Calculated properties

CeI6Mn (P-31m, #162) was studied in r2SCAN+U+rVV10, where its ab-plane hole mass equals 1.4 m_0 and its m_h* along c equals 1.9 m_0.
Within r2SCAN, BaRuTaO6 (P312) is found to have an ab-plane hole mass of 6.8 m_0 and a m_h* along c of 18 m_0.
Within r2SCAN, DyO6RhSr3 (R-3c, #167) is found to have an ab-plane hole mass of 4.7 m_0 and a m_h* along c of 5.5 m_0.
Within r2SCAN, O8S2SbTl (P-3, #147) is found to have an ab-plane hole mass of 14 m_0 and a m_h* along c of 12 m_0.
K2ZnSn2Se6 (P4/ncc) was studied in r2SCAN+rVV10, where its ab-plane hole mass equals 1.0 m_0 and its m_h* along c equals 1.7 m_0.
Within r2SCAN+U+rVV10, Br3ClMnTl2 (Immm, #71) is found to have a m_h* along c of 1.8 m_0, a m*_h,a of 4.2 m_0 and a hole effective mass along b of 5.3 m_0.
Within r2SCAN, Cr2Cs3HO8 (C2/c, #15) is found to have a m*_h,a of 7.5 m_0 and a hole effective mass along b of 34 m_0.
C12H11N5O2S (Pc, #7) was studied in r2SCAN+rVV10, where its hole effective mass m_h* at 4° to the [101] axis equals 2.4 m_0, its effective hole mass along a direction 20° from the a axis equals 5.7 m_0 and its hole effective mass along b equals 8.6 m_0.
Within r2SCAN+rVV10, Cl8CsInZn2 (R-3, #148) is found to have an ab-plane hole mass of 4.8 m_0.
Within r2SCAN, SrAgIrF6 (P-31c) is found to have an ab-plane hole mass of 10 m_0 and a m_h* along c of 14 m_0.
Within r2SCAN, Ba2Tb2Cu2Ti2O11 (P4/mmm) is found to have an ab-plane hole mass of 0.39 m_0.
Within r2SCAN, Lu4MnS7 (Cm, #8) is found to have a hole effective mass m_h* at 17° from the (001) normal of 1.1 m_0, a hole effective mass along b of 5.9 m_0 and an effective hole mass along a direction 17° from the a axis of 33 m_0.
Within r2SCAN+rVV10, Cs3PuSe6Y2 (C2/m, #12) is found to have a hole effective mass along b of 26 m_0 and a m*_h,a of 38 m_0.
Tl2MgGeCl6 (R-3) was studied in r2SCAN+rVV10, where its ab-plane hole mass equals 2.8 m_0 and its m_h* along c equals 3.7 m_0.
NaBaLaH6 (P3) was studied in r2SCAN, where its ab-plane hole mass equals 27 m_0 and its m_h* along c equals 0.78 m_0.
ClLaNb2O6 (Pnma, #62) was studied in r2SCAN, where its m*_h,a equals 2.9 m_0, its m_h* along c equals 8.4 m_0 and its hole effective mass along b equals 22 m_0.